Ca2MnV2O8 (calcium manganese vanadium oxide) in C2/m, no. 12 by HSE06 => average bond length from V to its 4 closest atoms 1.870 Å, average bond length from Mn to its 4 closest atoms 1.880 Å